First-principles data

| formula | symmetry | system | theory | remark | result |
|---|---|---|---|---|---|
| Cu (copper) | Fm-3m | pair of substitutional Co and F atoms on the Cu sublattice, 108-atom host supercell | PBEsol on rescaled r²SCAN geometries | the same calculation in r2SCAN missed its lab check on indium's pairs in Cu and Ag | E_b of the most stable configuration found (E_b > 0 for attraction) 0.022 eV |
| hydroxylated (001) surface of monoclinic HfO2 with 7.6 bridging OH groups per nm² | - | N atom (in C3H8HfN; bonded to 2 C and Hf) of the adsorbed product of the step O-H* + (O)2Hf(NEtMe)2* → (O)3Hf(NEtMe)* + HNEtMe (earlier: Hf(NEtMe)4 binds at O-H and loses NEtMe as HNEtMe, then the grafted group loses NEtMe as HNEtMe to another O-H), coverage 0.95 × 10¹⁴ cm⁻² | r²SCAN ΔSCF on r²SCAN+rVV10 geometries | not checked against measurements; the product may have lower forms | N 1s core-level shift relative to N bonded to 2 C and one Hf in gas-phase Hf(NEtMe)4 -0.02 eV; N 1s core-level shift in the initial-state approximation, referenced to N bonded to 2 C and one Hf in the free Hf(NEtMe)4 molecule 0.66 eV; contribution of final-state effects to the N 1s XPS shift relative to nitrogen bonded to 2 C and Hf in gaseous tetrakis(ethylmethylamido)hafnium -0.68 eV |
| the gas-phase ligand exchange Ru(C2H5)Cp(CO)2 + SiH(CH3)3 → RuHCp(CO)2 + Si(CH2CH3)(CH3)3 | - | - | PW6B95-D3(BJ)//ωB97X-D3(BJ) | not checked against measurements; part of the path wasn't followed, so the barrier may be higher | enthalpy of the singlet transition state relative to the separated reactants at 298 K 184.3 kJ mol⁻¹ |
| h-boron nitride | - | O-for-N substitution neighboring a Mg-for-B substitution (O_N–Mg_B), at the measured lattice, charge -1, spin 1/2, about Cs symmetry, nucleus: N with 3 B at 1.43 to 1.45 Å, 4.11 Å from the atom with the most spin, mean of 2 alike | HSE06 hybrid DFT | - | smallest-magnitude principal value of the ¹⁴N hyperfine tensor 0.52 MHz; ¹⁴N HFC principal value A_ii (second largest in magnitude) 0.52 MHz; A(¹⁴N) principal value (largest in magnitude) 0.92 MHz; core contribution to A_iso(¹⁴N) -0.01 MHz |